Simulation summary

crystal; system; functional; remark; result
a 5-layer stack of H-MoTe2 in AbA BcB CaC BcB AbA stacking; sites lettered from the bottom, anions in capitals; HSE06 on r2SCAN+rVV10 geometries; not checked against measurements; "Γ-point valence band edge referenced to the upper vacuum level -5.066 eV; VBM weight on layer 1 from the bottom 3 %; VBM weight on layer 2 from the bottom 24 %; VBM weight on layer 3 from the bottom 47 %; VBM weight on layer 4 from the bottom 24 %; VBM weight on layer 5 from the bottom 3 %"
4-layer GaS with AbbA CaaC AbbA BccB stacking; sites labeled bottom to top, uppercase for anions and lowercase for cations; optB86b-vdW; not checked against measurements; "absolute VBM position (referenced to the vacuum above) -5.903 eV; conduction band minimum relative to the top vacuum level -4.121 eV"
a bilayer of WSSe (Se-W-S from the bottom) on WSSe (S-W-Se from the bottom) in AbA BcB stacking; at +2% biaxial strain, sites lettered from the bottom, anions in capitals; rev-vdW-DF2 with spin-orbit coupling; not checked against measurements; "Γ-point valence band edge referenced to the upper vacuum level -5.744 eV; VBM weight on layer 1 from the bottom 44 %; VBM weight on layer 2 from the bottom 56 %; vacuum-aligned CBM at K (top-side vacuum reference) -4.659 eV; share of the CBM partial charge density in layer 1 from the bottom 99 %; share of the CBM partial charge density in layer 2 from the bottom 1 %"
bilayer of BiTeCl (Te-Bi-Cl from the bottom) in AbC AbC stacking; sites labeled bottom to top, uppercase for anions and lowercase for cations; rev-vdW-DF2; not checked against measurements; "absolute VBM position (referenced to the vacuum above) -7.046 eV; conduction band minimum relative to the top vacuum level -6.126 eV"
AbC AcB-stacked antiparallel heterobilayer of CdI₂-type ZnBr₂ (top) and SnSe₂ (bottom); stacking order: bottom → top, anions: uppercase, in-plane lattices: strained to match; rev-vdW-DF2 with spin-orbit coupling; not checked against measurements; "Γ-point valence band edge referenced to the upper vacuum level -5.857 eV; VBM weight on layer 1 from the bottom 100 %; VBM weight on layer 2 from the bottom 0.00 %; M-valley conduction band edge E_c relative to the vacuum level on the upper side -5.242 eV; share of the CBM partial charge density in layer 1 from the bottom 97 %; share of the CBM partial charge density in layer 2 from the bottom 3 %"
a parallel bilayer of CdI2-type ZnBr2 on GaSe in AbbA CaB stacking; sites lettered from the bottom, anions in capitals, strained to a common lattice; rev-vdW-DF2 with spin-orbit coupling; not checked against measurements; "E_VBM relative to the top-surface vacuum level, at k = Γ + 0.21(K − Γ) -5.856 eV; VBM weight on layer 1 from the bottom 94 %; VBM weight on layer 2 from the bottom 6 %; CBM energy at the Γ point referenced to the top-surface vacuum level -4.070 eV; share of the CBM partial charge density in layer 1 from the bottom 74 %; share of the CBM partial charge density in layer 2 from the bottom 26 %"
vdW heterobilayer (top layer MgBr₂, bottom layer HfSe₂, 0° twist, AbC BcA stacking); stacking order: bottom → top, anions: uppercase, in-plane lattices: strained to match; rev-vdW-DF2 with spin-orbit coupling; not checked against measurements; "Γ-point valence band edge referenced to the upper vacuum level -5.482 eV; VBM weight on layer 1 from the bottom 100 %; VBM weight on layer 2 from the bottom 0.00 %; M-valley conduction band edge E_c relative to the vacuum level on the upper side -5.061 eV; share of the CBM partial charge density in layer 1 from the bottom 100 %; share of the CBM partial charge density in layer 2 from the bottom 0.00 %"
bilayer of H-MoSeTe (Se-Mo-Te from the bottom) on H-MoSeTe (Te-Mo-Se from the bottom) in AbA CbC stacking; sites labeled bottom to top, uppercase for anions and lowercase for cations; rev-vdW-DF2; not checked against measurements; "absolute VBM position (referenced to the vacuum above) -4.361 eV; conduction band minimum relative to the top vacuum level -3.752 eV"